DFT results

- monoclinic C₁₀H₆O₆ in C2/c, #15: DFT-LDA calculated band gap 2.40 eV
- orthorhombic Cu-Ni-Au-In compound CuNi₂AuIn₂ in Cmmm, #65, +3% strain along [001], no Poisson relaxation: r2SCAN meta-GGA calculated band gap 0.00 eV
- tetragonal lead tin oxide (Pb₂SnO₄) in I4/mmm, #139, at 3 GPa: vdW-DF-cx calculated band gap 1.96 eV
- orthorhombic calcium tin fluoride (Ca₃SnF₂) in Cmcm, #63: HSE06 hybrid DFT calculated band gap 1.47 eV